Simulation summary

We ran r2SCAN meta-GGA on Ni migration by the vacancy mechanism in PtAl2 (Fm-3m) (on Al's site, paired with a vacancy of Al, rich limits set by the pure elements or spontaneous vacancies, ignoring other compounds) (remark: this method missed its lab check; diffusion in real samples may be far faster) and found that its activation energy of diffusion with equilibrium vacancies (Pt-rich) is 1.96 eV and its activation energy of diffusion with equilibrium vacancies (Al-rich) is 3.41 eV.
When bismuth diffusion by exchange with a vacancy in VN (vanadium mononitride) (P-6m2) (on V's site, paired with a vacancy of V, rich limits set by the pure elements or spontaneous vacancies, ignoring other compounds) is calculated with PBEsol on r²SCAN geometries (remark: the same calculation in r2SCAN missed its lab check; a structure wasn't relaxed in its final electronic state; diffusion in real samples may be far faster), the activation energy of diffusion with equilibrium vacancies (V-rich) is 6.86 eV and the activation energy of diffusion with equilibrium vacancies (N-rich) is 4.10 eV.
When tantalum diffusion by exchange with a vacancy in Ni2Si (dinickel silicide) (Pnma) (on Ni's site, paired with a vacancy of Ni, axes b < a < c, rich limits set by the pure elements or spontaneous vacancies, ignoring other compounds) is calculated with PBEsol on r²SCAN geometries (remark: the same calculation in r2SCAN missed its lab check; diffusion in real samples may be far faster), the activation energy of diffusion with equilibrium vacancies (Ni-rich) is 2.73 eV and the activation energy of diffusion with equilibrium vacancies (Si-rich) is 1.79 eV.
When niobium diffusion by exchange with a vacancy in Ti2AlN (P6_3/mmc) (on Al's site, paired with a vacancy of Al) is calculated with RPBE on r²SCAN geometries (remark: the same calculation in r2SCAN missed its lab check; diffusion in real samples may be far faster), the activation energy of diffusion with equilibrium vacancies (against bulk Al) is 3.78 eV.
We ran PBEsol on r²SCAN geometries on La migration by the vacancy mechanism in Cu (Fm-3m) (on Cu's site, paired with a vacancy of Cu) (remark: the same calculation in r2SCAN missed its lab check on differences between solutes) and found that its activation energy of diffusion with equilibrium vacancies is 1.22 eV and its activation energy of diffusion at a fixed vacancy concentration is -0.03 eV.
When gold diffusion by exchange with a vacancy in Mo3Al (Pm-3n) (on Mo's site, paired with a vacancy of Mo, rich limits set by the pure elements or spontaneous vacancies, ignoring other compounds) is calculated with PBEsol on r²SCAN geometries (remark: the same calculation in r2SCAN missed its lab check; an upper bound; diffusion in real samples may be far faster), the activation energy of diffusion with equilibrium vacancies (Mo-rich) is 5.59 eV and the activation energy of diffusion with equilibrium vacancies (Al-rich) is 5.28 eV.
When Si migration by the vacancy mechanism in RhSi (Pnma) (self-diffusion, axes b < a < c, rich limits set by the pure elements or spontaneous vacancies, ignoring other compounds) is calculated with RPBE on r²SCAN geometries (remark: the same calculation in r2SCAN missed its lab check; a lower path may be missing; diffusion in real samples may be far faster), the activation energy of diffusion with equilibrium vacancies (Rh-rich) is 2.32 eV and the activation energy of diffusion with equilibrium vacancies (Si-rich) is 3.90 eV.
When La migration by the vacancy mechanism in RhAl (Pm-3m) (on Al's site, paired with a vacancy of Al, rich limits set by the pure elements or spontaneous vacancies, ignoring other compounds) is calculated with optB86b-vdW on r²SCAN geometries (remark: the same calculation in r2SCAN missed its lab check; an upper bound; diffusion in real samples may be far faster), the activation energy of diffusion with equilibrium vacancies (Rh-rich) is 1.52 eV and the activation energy of diffusion with equilibrium vacancies (Al-rich) is 3.25 eV.